First-principles data

* reaction of HBr with GaCl2(PH2)(H2O) in water to give PH3 and GaBrCl2(H2O), undissociated species, c = 1 mol/L, pure H2O as implicit solvent only: r2SCAN-D4/SMD//B3LYP-D4 (remark: checked against only a few measurements) Gibbs energy of reaction at 25 °C -73.1 kJ/mol
* amorphous InGaZnO4 of low density (5.53 g/cm³), Zn atom (bonded to 4 O; 3.18 Å from the defect) at interstitial H (charge -1; as H on metal; nearest metals Ga at 1.5 Å, Ga at 2.5 Å, Ga at 2.6 Å, Zn at 3.2 Å and Ga at 3.4 Å): DFT (r2SCAN) (remark: not checked against measurements; a learned potential made the glass; usually not the lowest form at this charge; includes a lasting rearrangement of the glass; without the cell's charged background, about 0.2 eV higher per unit of positive charge; with the core hole its sign may differ) initial-state Zn 1s binding-energy shift (relative to its element's mean in the defect-free film) 0.05 eV, initial-state Zn 1s binding-energy shift (relative to the same atom without the defect) 0.00 eV
* free-standing Janus WSSe ML (2H) containing P at one S site: r2SCAN+rVV10 most stable charge with Fermi level in mid gap -1 e
* MoO2I2* on Si-terminated t-MoSi2(112): rev-vdW-DF2 (remark: this method missed its lab check on binding energies; the surface itself rearranges; some starts fell apart, so it may be short-lived) harmonic free energy of adsorption at 10 Pa (200 °C) -1.81 eV, harmonic free energy of adsorption at 10 Pa (300 °C) -1.51 eV, harmonic free energy of adsorption at 10 Pa (400 °C) -1.22 eV
* amorphous SiO2 with 4.1 OH/nm², reaction O-SiHMe2* + H2O → O-SiMe2(OH)* + H2 (co-reactant's ligand exchange; following O-H* + SiH2Me2 → O-SiHMe2* + H2; the grafted Si is bonded to one O of the surface), 1.45 nm² slab cell: ωB97M-V//r2SCAN+rVV10 with a CCSD(T) cluster correction (remark: not checked against measurements; one patch of a glass that a learned potential made) adsorption energy before reaction (negative if bound) -0.48 eV, reaction energy (from the separated reactants to the separated products) -1.27 eV, reaction energy (from the separated reactants to the adsorbed products, before desorption) -1.31 eV, desorption energy of the gaseous product 0.05 eV
* interstitial Mg in organosilicate glass (SiCOH) with a methyl-to-Si ratio of 1, charge +1, Fermi level at the gap centre, ⟨lowest-energy site⟩ averaged over the simulation cells: HSE06 on r2SCAN geometries (remark: not checked against measurements; the glass is a bond-switching model) solution energy (against a free Mg atom) -0.52 eV
* amorphous InGaZnO_x (In/Ga/Zn molar ratio 5/1/3), O atom (of a hydroxyl; neighbours In at 2.17 Å (which has 6 O), In at 2.24 Å (6 O), In at 2.34 Å (6 O); H at 0.973 Å; 0.97 Å from the defect) at an O vacancy holding two H (charge +2; as one H on metal and a hydroxyl; the missing O was bonded to 3 In and 1 Zn; nearest metals In at 2.0 Å, In at 2.5 Å, In at 2.6 Å, Zn at 2.6 Å and In at 3.6 Å): DFT (r2SCAN) (remark: not checked against measurements; a learned potential made the glass; without the cell's charged background, about 0.2 eV higher per unit of positive charge; with the core hole its sign may differ) initial-state O 1s binding-energy shift (relative to its element's mean in the defect-free film) 0.96 eV, initial-state O 1s binding-energy shift (relative to the same atom without the defect) 1.81 eV
* pristine NiAl(110), C atom (in CO; bonded to O, and to Ni of the surface) of reacted Ni(CO)4 (split into C3NiO3 (on Al and Ni) and CO (on Ni)), coverage 1.08 × 10¹⁴ cm⁻²: PBEsol ΔSCF on r2SCAN+rVV10 geometries (remark: not checked against measurements; other products may be lower) core-level C 1s binding-energy shift (relative to C bonded to O and Ni in gaseous Ni(CO)4, after adding the adsorbate-free surface's work function) -2.98 eV
* amorphous In-Ga-Zn oxide (In:Ga:Zn = 1:2:1), In atom (with a share of the trapped electrons; neighbours O at 2.15, 2.15 and 2.15 Å; nearest metal Ga at 2.67 Å; 2.5 Å from the defect) at interstitial H (charge -1; as a hydroxyl; nearest metals Ga at 2.4 Å, In at 2.5 Å, Ga at 3.0 Å, In at 3.3 Å and Ga at 3.3 Å): DFT (r2SCAN) (remark: such values missed their lab check, which had only other elements; a learned potential made the glass; metals trap two of the electrons, and in HSE06 such forms are almost never as stable as charge +1; includes a lasting rearrangement of the glass; the sign means little, as η is near 1) quadrupole coupling C_Q of ¹¹⁵In -362 MHz, field-gradient asymmetry η 0.94
* gas-phase reaction of Ni(CO)3 with H2 giving the oxidative-addition product NiH2(CO)3: ωB97M-V//ωB97X-D3(BJ) (remark: this method missed its lab check on activation energies) transition-state enthalpy at 298 K (relative to the separated reactants, singlet path, step 2 of 2) 153.5 kJ/mol
* [Pt(NH3)2(OH)(H2O)]⁺ in aqueous solution, sq. planar, 2S + 1 = 1: ωB97M-V/SMD//B3LYP-D4 with no outer waters intrinsic atomic orbital charge on Pt 0.81 e, mean intrinsic atomic orbital charge per ammonia ligand 0.31 e, intrinsic atomic orbital charge on the water ligand 0.19 e, intrinsic atomic orbital charge on the hydroxide ligand -0.63 e, intrinsic atomic orbital charge on the most positive H 0.448 e
* Ta (single atom) / free-standing pristine 1L 1H-MoS2: rev-vdW-DF2 on r2SCAN+rVV10 geometries (remark: not checked against measurements; a lower state that displaces an atom of the sheet isn't counted) barrier to pass through the sheet from its deepest site 2.11 eV